{"formula": "TbH2Br", "sg": "R-3m", "case": "positive charge carriers (holes)", "xc": "hybrid DFT (HSE06)", "thermoelectric power (TEP) at 300 K with doping of 1e+18 per cubic centimetre [uV/K]": 419, "thermoelectric power (TEP) at 300 K with doping of 1e+19 per cubic centimetre [uV/K]": 222, "thermoelectric power (TEP) at 300 K with doping of 1e+20 per cubic centimetre [uV/K]": 52}